Computed values

| crystal | space group | system | method | remark | result |
|---|---|---|---|---|---|
| bare TiN(100) | - | N atom (bonded to 2 H and C, and to Ti of the surface) of intact adsorbed BuNH2, coverage 0.86 per nm² | r2SCAN on r2SCAN+rVV10 geometries | the hole is probably overscreened in this small cell | Bader charge of N (with the core hole, counting its charge) -1.39 e; adsorbate's gain of Bader electrons with the core hole (which overstates the charge transfer) 0.67 |
| amorphous Ga-Zn oxide (Ga:Zn = 5:1) | - | O atom (bonded to 3 Ga at 1.85 to 1.89 Å), defect-free, quenched sample 1 | HSE06 on r2SCAN geometries | such values missed their lab check; a learned potential made the glass | quadrupole coupling C_Q of ¹⁷O 5.62 MHz |
| Ru(0001), with a quarter layer of O in hcp hollows (2×2) | - | surface Ru atom (bonded to 9 Ru, and to Mo of the adsorbate; 1.2 Å below the adsorbate-free surface's top heavy atom) beside reacted Mo(C6H6)2 (split into C6H6Mo (on O and Ru) and C6H6 (with no bond to the surface)), coverage 0.99 per nm² | r2SCAN on r2SCAN+rVV10 geometries | other products may be lower | Bader charge of Ru (ground state) -0.12 e; Bader charge of Ru (with the core hole, counting its charge) -0.40 e |
| amorphous In-Ga-Zn oxide (In:Ga:Zn = 2:2:1) | - | O atom (bonded to 1 In, 1 Ga and 1 Zn; 3.89 Å from the defect) at interstitial H (charge +1; as a hydroxyl; nearest metals Ga at 2.4 Å, In at 2.5 Å, Ga at 2.5 Å, Zn at 2.6 Å and Ga at 2.9 Å) | r2SCAN meta-GGA | not checked against measurements; a learned potential made the glass; without the cell's charged background, about 0.2 eV higher per unit of positive charge; with the core hole its sign may differ | initial-state O 1s binding-energy shift (relative to its element's mean in the defect-free film) 0.24 eV; initial-state O 1s binding-energy shift (relative to the same atom without the defect) 0.09 eV |
| an extra In atom in organosilicate glass (SiCOH) with two methyl groups to three Si | - | mean over cells' lowest sites | r2SCAN meta-GGA | not checked against measurements; the glass is a bond-switching model | transition level above valence band (+1/0) 4.49 eV |
| Ge(100)-2×1 with the dangling bond of every dimer atom saturated by one H | - | etch step (*Ge)2GeF2 + HF(g) → (*Ge)GeF3 + *GeH (HF breaking the Ge-Ge back bond; once the site has reacted with 1 HF), 1.28 nm² cell | HSE06-D3(BJ)//r2SCAN+rVV10 | not checked against measurements | adsorption energy before reaction (negative if bound) -0.41 eV; reaction energy (from the separated reactants to the product) 0.06 eV |
| wolfram (W) | Im-3m | impurity-diffusion jump of one niobium atom into a neighboring tungsten vacancy, 2.74 Å jump with fractional vector 0.5, 0.5, 0.5 | LAK + a wind-force scattering model | the same calculation in r2SCAN missed its lab check; the calculated sign isn't robust; its sign is often wrong in transition metals | electron-wind coefficient K, the wind's effective charge times the resistivity (negative if pushed along the electron flow) (current along the jump) 12 μΩ cm |
| α-quartz SiO2(0001) with 9.7 geminal silanols per nm² | - | reaction O-H* + SiMe3(NMe2) → O-SiMe3* + HNMe2 (first ligand exchange), 1.44 nm² cell | rev-vdW-DF2//r2SCAN+rVV10 | not checked against measurements | adsorption energy before reaction (negative if bound) -0.74 eV; reaction energy (from the separated reactants to the separated products) -0.76 eV; reaction energy (from the separated reactants to the adsorbed products, before desorption) -1.06 eV; desorption energy of the gaseous product 0.30 eV |
| amorphous InGaZnO4 quenched at 270 K/ps | - | In atom (bonded to 5 O at 2.06 to 2.35 Å), defect-free, quenched sample 4 | LAK on r2SCAN geometries | such values missed their lab check, which had only other elements; a learned potential made the glass | quadrupole coupling C_Q of ¹¹⁵In 240 MHz |
| gas-phase reaction MgCp2(NH3) → MgCp2 + NH3 | - | - | a collision-limit estimate on ωB97M(2)//PBE0-D3(BJ) | not checked against measurements | log10 of an upper bound on the high-pressure rate constant in s⁻¹ (200 °C) 12.1; log10 of an upper bound on the high-pressure rate constant in s⁻¹ (300 °C) 12.8 |
| the product complex of the gas-phase silylation Co(CH2CHCH2)(CO)3 + SiH4 → Co(SiH3)(CO)3 + CH3CHCH2 | - | singlet | ωB97X-D3(BJ) | - | entropy at 298 K and 1 bar relative to the separated reactants -139.9 J/(mol K); C-Si distance (additional bond between the two reactants) 2.65 Å; C-Si Mayer bond order (additional bond between the two reactants) 0.13; total Hirshfeld charge on the first reactant's atoms 0.00 e |
| rock salt Al0.83Sc0.17N with compensating vacancies on 4.17% of the cation sites and compensating vacancies on 4.17% of the N sites | - | stress-free, one quasi-random Al38Sc8N46 cell | r2SCAN meta-GGA | - | lattice constant a 4.142 Å |